Simulation summary

PET-OMat-S (machine-learned potential) gives NbCu in P63/mmc a frequency of the lowest Γ-point optical mode (negative values denote imaginary frequencies) of 134.0 1/cm.